Computed values

CaSc4Ni5 (P4/mmm), (1 0 1) face, slab thickness = 12.4 Å by r2SCAN+rVV10 => work function 3.59 eV
SnGeTe2 (Fdd2), (1 0 0) face, slab thickness = 6.5 Å by r²SCAN (remark: doubtful) => work function 4.66 eV
MgScNiCu (F-43m), (1 1 0) face, slab thickness = 6.6 Å by HSE06 => work function 3.61 eV
AlB7N4P4 (Cm), sheet, 2 layers by LDA (remark: doubtful: the k-mesh, or the interpolation on it, may be too coarse) => work function 5.28 eV
Nb2CN (Imm2), (1 0 0) face, slab thickness = 4.5 Å by PBEsol => work function 4.01 eV
Ti4NiAl7 (Immm), (001) surface, 12.0 Å film by PBEsol => work function 4.30 eV
Ti2W2C3 (C2/m), (0 0 1) face, slab thickness = 10.3 Å by r²SCAN => work function 4.06 eV
ScNi2Zn (P4/mmm), (1 1 0) face, slab thickness = 4.4 Å by r²SCAN => work function 4.01 eV
Sc2Ru3In (Cmmm), (100) surface, 6.6 Å film by r²SCAN => work function 4.36 eV
LaNi2Zn5 (Immm), (0 1 0) face, slab thickness = 10.8 Å by HSE06 => work function 3.64 eV
Ni2GaGe2 (Pmmn), (0 1 0) face, slab thickness = 8.2 Å by HSE06 => work function 4.61 eV
PtNi4 (I4/m), (1 1 0) face, slab thickness = 8.0 Å by HSE06 => work function 4.07 eV